CSi₉ (space group Cm), -3.6% strain applied along the [001] axis by DFT-r2SCAN => unit-cell edge length a 12.19 Å, cell parameter along the b axis 3.711 Å, c 8.743 Å, density 2.528 g/cm^3, avg. NN distance rNN 2.158 Å, smallest first-neighbour distance of silicon 1.894 Å
Ge2SSe3 (space group C2), -1% biaxial strain in the (100) plane by DFT-PBE => unit-cell edge length a 11.15 Å, cell parameter along the b axis 6.007 Å, c 5.886 Å, density 4.050 g/cm^3, avg. NN distance rNN 2.330 Å, smallest first-neighbour distance of germanium 2.262 Å
SnSi₂O₆ (space group C2), -2% strain applied along the [100] axis by DFT (LDA) => unit-cell edge length a 8.854 Å, cell parameter along the b axis 4.791 Å, c 5.650 Å, density 3.754 g/cm^3, avg. NN distance rNN 1.655 Å, smallest first-neighbour distance of silicon 1.615 Å
Sn₂SSe (space group Amm2), under an applied pressure of 1 GPa by rVV10 => unit-cell edge length a 4.236 Å, cell parameter along the b axis 4.217 Å, c 11.68 Å, density 5.545 g/cm^3, avg. NN distance rNN 2.690 Å
Zn₃MgO₄ (space group P3m1) by DFT-PBEsol => unit-cell edge length a 3.251 Å, c 10.37 Å, density 4.978 g/cm^3, avg. NN distance rNN 1.973 Å, smallest first-neighbour distance of magnesium 1.962 Å, maximum first-shell Mg–neighbour separation r_max 1.985 Å
InNiCo₂ (space group I4/mmm), -1.2% isotropic strain within the (001) plane by DFT-PBE => unit-cell edge length a 3.658 Å, c 7.820 Å, density 9.246 g/cm^3, avg. NN distance rNN 2.587 Å, smallest first-neighbour distance of nickel 2.587 Å, maximum first-shell Ni–neighbour separation r_max 2.677 Å
SnSi3O8 (space group C2/m), +1% biaxial strain in the (010) plane by DFT-PBEsol => unit-cell edge length a 8.662 Å, cell parameter along the b axis 5.649 Å, c 4.402 Å, density 5.104 g/cm^3, avg. NN distance rNN 1.807 Å, smallest first-neighbour distance of oxygen 1.764 Å
PbAlIn₂Sr₂ (space group P3m1) by DFT-PBE => unit-cell edge length a 4.976 Å, density 5.744 g/cm^3, avg. NN distance rNN 3.102 Å, smallest first-neighbour distance of lead 3.055 Å, maximum first-shell Pb–neighbour separation r_max 3.419 Å